Simulation summary

Al2 Ga1 in I4/mmm
functional: LDA
remark: doubtful
Fermi velocity averaged over the Fermi surface: 11.64 10⁵ m/s

ZrN in P63/mmc
functional: PBEsol
remark: doubtful
Fermi velocity averaged over the Fermi surface: 5.843 10⁵ m/s

barium monosilicide (BaSi) in Cmcm
functional: PBEsol
remark: doubtful
Fermi velocity averaged over the Fermi surface: 2.675 10⁵ m/s

indium bismuthide (InBi) in P4/nmm
functional: PW91
Fermi velocity averaged over the Fermi surface: 6.519 10⁵ m/s

fcc cadmium
functional: PBE+SOC
remark: doubtful
Fermi velocity averaged over the Fermi surface: 13.45 10⁵ m/s